Simulation summary

Compound & Symmetry & Functional & Calculated G0W0 band gap without excitonic effects [eV] \\
\hline
gamma-trilithium phosphate & - & G0W0@r2SCAN, before the exciton & 9.78 \\
F₂O₃Si₂ & R-3m & G0W0@r2SCAN, before the exciton & 10.06 \\
B₆F₄₀Mg₃Si₄ & P-3 & G0W0@r2SCAN, before the exciton & 14.02 \\
BFMgO₂ & Cmc2₁ & G0W0@r2SCAN, before the exciton & 8.68 \\
C₂₆H₂₆O₂N₁₀S₁₄ & P-1 & G0W0@r2SCAN, before the exciton & 3.24 \\
barium orthovanadate (Ba₃V₂O₈) & R-3m & G0W0@r2SCAN, before the exciton & 6.15 \\
BaF₅Tl & Pbcm & G0W0@r2SCAN, before the exciton & 6.29 \\
B₂BeO₄ & Pna2₁ & G0W0@r2SCAN, before the exciton & 11.59 \\
Ge3SiO8 & C2/m & G0W0@r2SCAN, before the exciton & 5.31 \\
Br₆Cl₃Cs₃Sb₂ & P-3m1 & G0W0@r2SCAN, before the exciton & 3.40 \\
Al₂BeInN₅Si & P2₁ & G0W0@r2SCAN, before the exciton & 5.09 \\
Li4Si3(BF4)4F12 & R3 & G0W0@r2SCAN, before the exciton & 13.49 \\
CsBC2O6 & I-42d & G0W0@r2SCAN, before the exciton & 8.98 \\
columbite-type cadmium metavanadate & - & G0W0@r2SCAN, before the exciton & 3.69 \\
InAlN2 & Pna21 & G0W0@r2SCAN, before the exciton & 3.11 \\
LaRhO3 & Pnma & G0W0@r2SCAN, before the exciton & 1.64 \\
ordered Ba₁.₅Sr₀.₅YSbO₆ & R3 & G0W0@r2SCAN, before the exciton & 6.45 \\
dirubidium tetraborate (Rb₂B₄O₇) & P-1 & G0W0@r2SCAN, before the exciton & 7.94 \\
zirconium oxide (ZrO₂) & P4₂/nmc & G0W0@r2SCAN, before the exciton & 6.10 \\
LaO₃Tl & Pnma & G0W0@r2SCAN, before the exciton & 2.11 \\
I₃La₂N & P-1 & G0W0@r2SCAN, before the exciton & 4.46 \\
TiP2S6 & Fdd2 & G0W0@r2SCAN, before the exciton & 2.62 \\
C₂₈H₃₀O₂N₈Se₈S₄ & P-1 & G0W0@r2SCAN, before the exciton & 3.40 \\
ordered LiIn₀.₅Ga₀.₅Se₂ & I-4 & G0W0@r2SCAN, before the exciton & 3.43 \\
barium zirconium selenide (BaZrSe₃) & Pnma & G0W0@r2SCAN, before the exciton & 1.63 \\
GeSc₂Se₄ & Fd-3m & G0W0@r2SCAN, before the exciton & 1.38 \\
C₁₆H₂O₆N₁₆Se₁₈S₂ & P-1 & G0W0@r2SCAN, before the exciton & 2.53 \\
Ge₂S₅Tl₂ & C2/c & G0W0@r2SCAN, before the exciton & 3.50 \\
BaMo3O10 & P21/c & G0W0@r2SCAN, before the exciton & 4.39 \\
Al₄Be₁₅O₂₁ & P31m & G0W0@r2SCAN, before the exciton & 10.52 \\
LiPSSn & Pca2₁ & G0W0@r2SCAN, before the exciton & 3.02 \\
SrB4O7 & Pmn21 & G0W0@r2SCAN, before the exciton & 10.81 \\